## Ca₅Ga [P4/mmm]
MACE-MPA-0 (machine-learned potential) results
elastic constant C44: 17.73 GPa
Poisson's ratio (Hill average): 0.229
longitudinal speed of sound in a polycrystal: 4.271 km/s
transverse speed of sound in a polycrystal: 2.531 km/s
elastic Debye temperature: 252.6 K

## AgO₂Rb [Pmmm]
PBEsol results
calculated widest gap near the Fermi level: 0.722 eV
calculated gap between filled and empty levels: 0.722 eV

## W3Ir2Ni [Amm2]
r2SCAN results
density of states within about 0.4 eV of the Fermi level: 0.694 states/eV per atom

## AlRbS₂(110) slab [Ama2], film thickness 5.2 Å
N12 results
ionization energy: 4.86 eV

## In₃Pt₂, (0001) surface slab, ≈11-Å-thick layer
HSE06 results
density of states within about 0.2 eV of the Fermi level: 0.248 states/eV per atom

## ordered AlP₀.₅As₀.₅ [R3̄m]
OFR2 results
remark: doubtful: it includes the strain energy of another functional's geometry
formation energy: -0.31 eV/atom

## S₂Ti [C2/m], ultrathin sheet, 4-layer-thick film
HSE06+D3(BJ) results
remark: doubtful: this k-mesh is coarse for a metal
ionization energy: 6.27 eV

## Al2B4N5As [R3], Zn substituting for Al (site 2 of 2), 1 in 8
r2SCAN results
substitution energy: 3.47 eV

## AgBrCl [Cm]
mBEEF results
remark: doubtful: it includes the strain energy of another functional's geometry
formation energy: -0.41 eV/atom

## BaCoAuP [P4/nmm]
PBEsol results
elastic constant C12: 55.33 GPa
elastic constant C13: 47.95 GPa
elastic constant C33: 116.2 GPa
elastic constant C44: 19.63 GPa
Poisson's ratio (Hill average): 0.311
longitudinal speed of sound in a polycrystal: 3.786 km/s

## AgSe₂Y [P3̄m1]
PBEsol results
calculated smallest direct gap: 1.197 eV

## HfPdNiAl [P-3m1], (11-20) surface, 10.4 Å film
HSE06 results
remark: doubtful: it includes the strain energy of another functional's geometry
surface energy: 2.02 J/m2

## Mo6Ni7 [R-3m], (10-11) surface, 8.0 Å film
r2SCAN results
density of states within about 0.2 eV of the Fermi level: 1.199 states/eV per atom

## MgNiO₂ [Pmmm], substitutional F impurity at the O site (next to 4 Mg and 2 Ni), 1 in every 24 substituted
r2SCAN+rVV10 results
remark: doubtful: it includes the strain energy of another functional's geometry
substitution energy: 1.15 eV

## ordered Cd₀.₈Hg₀.₂Te(010) slab [Cm], film thickness 9.2 Å
r2SCAN results
surface energy: 0.24 J/m2

## ordered PbS₀.₆₂₅Se₀.₃₇₅ [P2/m], substitutional Te impurity at the Se site (site 1 of 2), 1 in every 6 substituted
PBEsol results
calculated gap between filled and empty levels: 0.108 eV